Simulation summary

## otherwise Cl-covered Si(001)-2×1, reaction SiH2Cl2(g) → SiH2Cl* + Cl* (dissociative adsorption) at the two atoms of one dimer (bare Si and bare Si), 2.36 nm² cell
rev-vdW-DF2//r²SCAN+rVV10 results
remark: r2SCAN+rVV10 missed its lab check on barriers
activation energy from the adsorbed state: 0.17 eV
transition state energy with respect to the isolated reactants: -0.48 eV
activation energy of the reverse reaction: 1.62 eV
overall energy barrier (largest rise from any state to a later one): 0.17 eV

## a-Si3N4 surface bearing 4.3 NH2 groups and 4.3 NH groups per nm², reaction [C2H3O2]* + Mo(NtBu)2(NMe2)2 → NMe2* + [C2H3O2]Mo(NtBu)2(NMe2) (Mo(NtBu)2(NMe2)2 = bis(tert-butylimido)bis(dimethylamido)molybdenum) at a full inhibitor layer of acetic acid (bound by AcOH + NH2* → C2H3O2* + NH3; 4.3 per nm²), 1.16 nm² of surface per supercell
rev-vdW-DF2//r²SCAN+rVV10 results
remark: not checked against measurements; an unconfirmed saddle; crowded by its periodic images; its edge-sharing tetrahedra may be unusually reactive; one patch of a glass that a learned potential made; other bonds change too; the slab has a lower form
activation barrier from the adsorbed state: 2.36 eV

## amorphous SiO2 slab with an areal density of 4.1 OH per nm², etch step (*O)3Si(OH) + HF(g) + H2O(g) → (*O)2SiF(OH) + *OH + H2O(g) (HF breaking the Si-O back bond, with H2O as the proton's relay), Si site with initial Si–O bond lengths of 1.59, 1.61, 1.64 and 1.65 Å, cell area 1.45 nm²
ωB97M-V//r²SCAN+rVV10 with a CCSD(T) cluster correction results
remark: r2SCAN+rVV10 missed its lab check on barriers; one patch of a glass that a learned potential made; one site of one small amorphous model; the surface is metastable, as it has a lower form
activation energy from the adsorbed state: 1.02 eV
TS energy relative to separated reactants: -0.21 eV
reverse barrier from the adsorbed products: 1.59 eV

## W native oxide, modeled as a-WO3 with 4.1 OH/nm², reaction O-H* + Ru(EtCp)(NC4H4) → O-Ru(NC4H4)* + EtCpH (Ru(EtCp)(NC4H4) = (ethylcyclopentadienyl)(pyrrolyl)ruthenium), 1.46 nm² of surface per supercell
r²SCAN+rVV10 results
remark: this method missed its lab check on barriers; a lower path may exist; one patch of a glass that a learned potential made
activation barrier from the adsorbed state: 1.55 eV
TS energy relative to separated reactants: 0.02 eV

## amorphous TiO2 with 4.1 OH per 100 Å² of surface, reaction O-H* + MoO2Br2 → O-MoOBr2(OH)*, 1.46 nm² of surface per supercell
HSE06-D3(BJ)//r²SCAN+rVV10 results
remark: r2SCAN+rVV10 missed its lab check on barriers; a higher saddle may lie on the way; an unconfirmed saddle; one patch of a glass that a learned potential made
activation barrier from the adsorbed state: 0.80 eV
TS energy relative to separated reactants: -0.53 eV

## amorphous HfO2 with 6.7 OH per 100 Å² of surface, reaction OH* + PhSH → SPh* + H2O (PhSH = benzenethiol), 1.19 nm² of surface per supercell
r²SCAN+rVV10 results
remark: this method missed its lab check on barriers; an approximate top, which may be no true saddle; one patch of a glass that a learned potential made
activation barrier from the adsorbed state: 0.09 eV
TS energy relative to separated reactants: -0.97 eV

## otherwise clean Si(001)-(2×1) surface, reaction CH3* + H* → CH4(g) (recombinative desorption) at neighbouring atoms of two dimers in one row (Si-CH3 and Ge-H), slab model with a 2.36 nm² lateral cell
r²SCAN+rVV10 results
remark: this method missed its lab check on barriers
Ea: 2.59 eV
reverse barrier from the adsorbed products: 1.43 eV